DFT results

TaNbS4 (space group P-6m2) by r²SCAN+rVV10 => energy of formation -1.22 eV per atom
calcium scandium germanate (space group Ia-3d) by r2SCAN => energy of formation -2.93 eV per atom
PrAg16Ga8Al7Se32 (space group P1) by HSEsol => energy of formation -0.67 eV per atom
ScIn2GaO6 (space group R3) by r2SCAN => energy of formation -2.36 eV per atom
CuAl2VN4 (space group I-42m) by r2SCAN => energy of formation -1.03 eV per atom
Sc2Ti3C2N3 (space group I4/mmm) by r2SCAN => energy of formation -1.62 eV per atom
CdBe7Ge8N16 (space group P1) by r²SCANh => energy of formation -0.64 eV per atom
inverse Heusler Fe2CoGa by r2SCAN => energy of formation -0.12 eV per atom
Zr2Ta3Hg2C4 (space group P-3m1) by PBEsol => energy of formation -0.66 eV per atom
LiNiCuSn (space group F-43m) by r²SCAN+rVV10 => energy of formation -0.18 eV per atom
zirconium monosilicide (space group Fm-3m) by r2SCAN => energy of formation -0.75 eV per atom [expt.: ZrSi (phase not stated): formation enthalpy -35.4 kcal/mol (298 K)]
Sr3As8Te3 (space group P21/m) by r²SCAN+rVV10 => energy of formation -0.84 eV per atom